{"formula": "Fe-Al compound Fe₅Al₆", "sg": "No. 139", "xc": "r2SCAN meta-GGA", "average volume per atom [Å³/atom]": 12.3}
{"formula": "IrWSb₄C₆O₆F₂₆", "sg": "No. 1", "xc": "r2SCAN+rVV10", "average volume per atom [Å³/atom]": 14.6}
{"formula": "copper germanide (Cu₈Ge)", "sg": "No. 139", "xc": "r2SCAN+rVV10", "average volume per atom [Å³/atom]": 11.7}
{"formula": "CaTi16C8As7", "sg": "P-6m2", "xc": "r2SCAN meta-GGA", "average volume per atom [Å³/atom]": 13.5}